DFT results

Compound & Symmetry & System & Method & Remark & Result & measured \\
\hline
TiSi2C3 & P3m1 & at 10 GPa & r2SCAN & - & lattice constant a 3.098 Å; lattice constant c 7.754 Å; density 3.608 g/cm³; mean distance to the nearest neighbour 1.884 Å; shortest distance from C to its first shell of neighbours 1.853 Å; longest distance from C to its first shell of neighbours 2.048 Å & - \\
ordered ScAs0.25Sb0.75 & Cmmm, #65 & - & r2SCAN+SOC & - & density of states within about 0.2 eV of the Fermi level 0.141 states/eV per atom & - \\
TaCu3S2Te2 & Cmm2, #35 & - & r2SCAN & - & mean electron effective mass 0.97 electron masses & - \\
wurtzite BeO & P63mc & +1% uniaxial strain along [11-20] & HSE06+BSE & - & binding energy of the lowest direct exciton 0.657 eV; energy of the lowest bright exciton 8.780 eV; refractive index at 589 nm with excitons 1.793 & unstrained BeO (bromellite (wurtzite type), P63mc): refractive index = 1.719 (at 589 nm); unstrained BeO (wurtzite, P63mc): exciton binding energy = 175 meV \\
Al2Mg2S2Se3 & P-3m1, #164 & - & r2SCAN+D3(BJ) & - & volume 21.8 Å³ per atom & - \\
ordered AgIn0.5Ga0.5SeTe & C2, #5 & - & HSE06 & without LO-TO splitting & highest zone-center phonon frequency 227 cm⁻¹ & - \\
ordered Sn0.25Ge0.75Se0.75Te0.25 & Pm, #6 & (001) plane strained biaxially by -0.8% & r2SCAN+rVV10 & - & volume 25.6 Å³ per atom & - \\
Ge3S4Se2 & P3m1, #156 & - & rVV10 & - & formation energy -0.21 eV per atom & - \\
ordered KVBr2.5Cl0.5 & Amm2, #38 & keeping the Rb2V2Br5Cl lattice & r2SCAN & - & net magnetic moment 0.60 μB per atom & - \\
potassium silanide (KSiH3) & P2_1/m, #11 & - & r2SCAN & - & hole mass (harmonic mean over directions) 1.222 m_e; shear modulus (Hill average) 9.10 GPa; Young's modulus (Hill average) 22.19 GPa; Poisson's ratio (Hill average) 0.220; longitudinal speed of sound in a polycrystal 4.174 km/s & - \\
CoLaPoO6 & P312, #149 & biaxially strained by +4.5% in the (0001) plane, cell otherwise fixed & r2SCAN & - & mean distance to the nearest neighbour 2.032 Å; shortest distance from La to its first shell of neighbours 2.530 Å; longest distance from La to its first shell of neighbours 2.530 Å & - \\
W7Cr2V3 & Immm, #71 & biaxially strained by +3.6% in the (100) plane, cell otherwise fixed & r2SCAN & - & mean distance to the nearest neighbour 2.683 Å; shortest distance from Cr to its first shell of neighbours 2.679 Å; longest distance from Cr to its first shell of neighbours 2.736 Å & - \\
Al5Cu & Pmmm, #47 & keeping the AgAl5 lattice & r2SCAN+SOC & - & density of states within about 0.2 eV of the Fermi level 0.337 states/eV per atom & - \\
Ge3Se4O2 & P1, #1 & (010) plane strained biaxially by -2.4% & r2SCAN & without LO-TO splitting & highest zone-center phonon frequency 801 cm⁻¹ & - \\
ordered In0.5Ga0.5P0.5Sb0.5 & P3m1, #156 & - & PBEsol & - & volume 27.0 Å³ per atom & - \\
In3As2Sb & P31m, #157 & - & PBEsol & - & elastic constant C44 19.26 GPa; Poisson's ratio (Hill average) 0.301; Vickers hardness (empirical estimate) 3.491 GPa; longitudinal speed of sound in a polycrystal 3.797 km/s; transverse speed of sound in a polycrystal 2.026 km/s; elastic Debye temperature 216.2 K & - \\
Nb2S & P4/nmm, #129 & - & r2SCAN+rVV10+SOC & - & volume 17.1 Å³ per atom & - \\
ZnCuIrZr & I-4m2, #119 & - & PBEsol & - & resistivity times mean free path, ρλ (mean over directions) 19.06 10⁻¹⁶ Ω m²; resistivity times mean free path, ρλ (in the basal plane) 18.95 10⁻¹⁶ Ω m²; resistivity times mean free path, ρλ (along c) 19.29 10⁻¹⁶ Ω m²; Poisson's ratio (Hill average) 0.398 & - \\
ScBi2O4Br & P4/mmm & - & rMS-RPBEl & - & formation energy -1.73 eV per atom & - \\
ordered Cs0.25Rb0.25Na0.5Br0.25Cl0.75 & Cm, #8 & - & PET-MAD-S 1.6 (machine-learned potential) & - & volume 32.0 Å³ per atom & - \\
RbC2O2 & C2/m, #12 & keeping the CsC2O2 lattice & HSE06+BSE & - & binding energy of the lowest direct exciton 3.416 eV; energy of the lowest bright exciton 3.219 eV & - \\
Sn2Cu2Ca & C2/m, #12 & - & LDA & - & bulk modulus 75 GPa & - \\
Ga4Se2TeS3 & P1 & - & PBEsol & - & hole mass (harmonic mean over directions) 0.752 m_e; shear modulus (Hill average) 20.46 GPa; Young's modulus (Hill average) 50.64 GPa; highest zone-centre vibration of the computed cell 322.8 cm⁻¹; energy of mixing from Ga2SeTe2 and Ga2SeS2 in the Imm2 structure 19.24 meV/atom; Poisson's ratio (Hill average) 0.237 & - \\
9R perovskite barium metasilicate & - & -4.5% strain applied along the [1-100] axis & rigid-ion Morse (force field) & - & energy relative to the unstrained cell 13.36 meV/atom; uniaxial stress, positive in tension -7.819 GPa & - \\